| Crystal | Symmetry | Method | Volume [Å³/atom] |
|---|---|---|---|
| MgCd2Zn3O6 | R3 | PBEsol | 13.1 |
| AuAg3 | R-3m | EAM (force field) | 16.9 |
| Mg3Cd | Pm-3m | LDA | 20.4 |
| Li2Sc2Te3Se | R3m | PBEsol | 30.2 |